Simulation summary

[derived from r2SCAN and from AFQMC on cohesion (with the RPA's size correction)] Sc2O3 (space group R-3c): AFQMC cohesive energy density = 0.607 eV/Å³
[derived from r2SCAN and from AFQMC on cohesion (with the RPA's size correction)] LiNbO3-type MgTiO3 (space group R3c): AFQMC cohesive energy density = 0.597 eV/Å³
[derived from r2SCAN and from AFQMC on cohesion (with the RPA's size correction)] BC6N (space group R3m, No. 160): AFQMC cohesive energy density = 1.26 eV/Å³
[derived from r2SCAN and from AFQMC on cohesion (with the RPA's size correction)] BeCN2 (space group Cc, No. 9): AFQMC cohesive energy density = 0.773 eV/Å³